Within r2SCAN+rVV10, the ligand transfer F* + B(CH3)3 → CH3* + BF(CH3)2, which hands CH3 to a top Hf atom (originally bonded to 5 F and 3 O) on HfO₂(1̄11) (monoclinic, fluorinated surface, 18.3 F/nm²) (1.31 nm² surface cell) (remark: the starting site has a lower form; the surface is metastable, as it has a lower form) is found to have a C-Hf distance at the transition state (a bond that the reaction forms) of 2.34 Å, a B-F distance at the transition state (a bond that the reaction forms) of 1.46 Å, a B-C distance at the transition state (a bond that the reaction breaks) of 2.24 Å, a F-Hf distance at the transition state (a bond that the reaction breaks) of 2.13 Å and a lower bound on the transition state's imaginary frequency of 167 cm-1.